Computed values

## Ru₂CoPdSi₈ [No. 99]
DFT-PBE results
mass density: 5.537 g/cm³
nearest-neighbor distance averaged over all atoms: 2.402 Å
a-axis lattice constant: 3.821 Å
cell parameter along the c axis: 12.16 Å
mean distance d_avg of the 8 nearest atoms from the Pd site: 2.525 Å

## La3AlC [Pm-3m], -3% biaxial strain in the (001) plane
DFT-PBE results
mass density: 5.616 g/cm³
nearest-neighbor distance averaged over all atoms: 2.757 Å
smallest first-neighbour distance of carbon: 2.523 Å
d_max from C to its first coordination shell: 2.646 Å
strain perpendicular to the (001) plane: 1.710 %

## AuAgO₈I₂ [No. 160]
PBE+D3(BJ) results
mass density: 3.001 g/cm³
nearest-neighbor distance averaged over all atoms: 1.881 Å
a-axis lattice constant: 6.704 Å
cell parameter along the c axis: 29.28 Å
mean distance d_avg of the 4 nearest atoms from the I site: 1.831 Å

## Mg₄SeTe₃ [No. 160]
DFT-PBEsol results
mass density: 3.686 g/cm³
nearest-neighbor distance averaged over all atoms: 2.702 Å
a-axis lattice constant: 4.462 Å
cell parameter along the c axis: 43.82 Å
mean distance d_avg of the 4 nearest atoms from the Mg site: 2.737 Å